First-principles data

With BEEF-vdW, we obtain for a (10-11)-oriented surface of Mg₂CaP₂O₈ in P-3 (7.7 Å film) an electron affinity of 2.53 eV.

With GGA-PBEsol, we obtain for a sheet of C3NH5Br an electron affinity of 2.94 eV.

With HISS, we obtain for a (11-20)-oriented surface of SrBaLi₂Sb₂ in P-3m1 (9.7 Å film) an electron affinity of 2.07 eV.

With GGA-PBEsol, we obtain for the (110) surface of SrCuMnSe3 in Cmcm (3.7 Å film) an electron affinity of 4.43 eV.

With r²SCAN+rVV10, we obtain for a (100)-oriented surface of Sr₂ZnPBi in Cmc2₁ (8.8 Å film) an electron affinity of 2.79 eV.

With HSE06 hybrid DFT, we obtain for the (100) surface of SrCu2SiS4 in I-42m (15.3 Å film) an electron affinity of 3.05 eV.

Calculations on a (100)-oriented surface of Ag₃CsSe₂ in C2/m (7.6 Å film) with r2SCAN meta-GGA yield an electron affinity of 3.02 eV.

With rVV10, we obtain for a two-dimensional crystal of Y₂CI₂ in P-3m1 (3 layers) an electron affinity of 4.72 eV.